DFT results

formula & space group & case & functional & remark & result \\
\hline
Y5W2O12 (yttrium tungsten oxide) & C2/m & - & r2SCAN+U & - & rigidity modulus 79 GPa; modulus of elasticity in tension 206 GPa \\
RbNaY2O4 (rubidium sodium yttrium oxide) & P63/mmc & - & DFT-r2SCAN & - & crystal density 4.73 g/cm³; cohesive energy 5.68 eV per atom \\
CuBe7Zn4 & R-3m & - & DFT-r2SCAN & - & rigidity modulus 90 GPa; modulus of elasticity in tension 217 GPa \\
MgTi2CN2 & P-3m1 & - & DFT-r2SCAN & - & average volume per atom 9.9 Å^3/atom \\
Ba13Au14Bi14 intermetallic & R-3m & neutral vacancy on the Ba sublattice, Ba-rich growth conditions & DFT-r2SCAN & - & E_f 3.09 eV \\
Sr2Ca3Si2N6 & C2/m & - & r2SCAN+U ΔSCF, scaled to measurement & in a strongly distorted host & estimated E_abs (Ce³⁺, lowest 4f→5d) 1.87 eV \\
YAuTe2 & Cm & (10-1) surface & r2SCAN+rVV10 & - & γ_surf 0.54 J m⁻² \\
MnHPO3·H2O & Cc & - & r2SCAN+U+rVV10 & - & rigidity modulus 12 GPa; modulus of elasticity in tension 31 GPa \\
SnPBr & P41 & - & DFT-HSE06 & - & calculated band gap 1.24 eV \\
rocksalt titanium nitride & - & neutral vacancy on the Ti sublattice & r2SCAN with the RPA's correction & - & energy to create a vacancy of the most electropositive constituent (RPA-corrected) 3.36 eV \\
Sc2AsS & I41/amd & - & DFT-r2SCAN & - & magnetic moment per atom 0.00 Bohr magnetons per atom \\
Zn8Be24PdTe31 (zinc beryllium palladium telluride) & R3m & - & DFT-r2SCAN & - & magnetic moment per atom 0.00 Bohr magnetons per atom \\